Simulation summary

Within HSE06 hybrid DFT, Ga15Ge35Si10S40 glass (remark: a learned potential made the glass) is found to have a calculated electronic gap not counting tail states of 1.82 eV.

amorphous Si59B31P10 oxide was studied in r2SCAN meta-GGA (remark: a learned potential made the glass), where its static relative permittivity equals 3.73.

Within r2SCAN with HSE06's shift, amorphous Hf75Lu16Al9 oxide (remark: a learned potential made the glass) is found to have a calculated Tauc gap energy ET of 5.55 eV and a refractive index at 633 nm of 2.056.

B30C40N30 glass (3.336 g/cm3) was studied in r2SCAN meta-GGA (remark: a learned potential made the glass), where its static relative permittivity equals 10.4.

Si0.63Al0.27B0.1O0.591N0.816 glass was studied in r2SCAN meta-GGA (remark: a learned potential made the glass), where its static relative permittivity equals 7.37.

As30Sb8Te42Se20 glass was studied in r2SCAN with HSE06's shift (remark: a learned potential made the glass), where its refractive index at 1550 nm equals 3.879.

B0.5Si0.5O1.065N0.457 glass was studied in r2SCAN with HSE06's shift (remark: a learned potential made the glass), where its calculated Tauc gap energy ET equals 5.72 eV and its refractive index at 633 nm equals 1.596.

Within r2SCAN with HSE06's shift, amorphous Hf62Lu38 oxide (remark: a learned potential made the glass) is found to have a calculated Tauc gap energy ET of 5.41 eV and a refractive index at 633 nm of 2.048.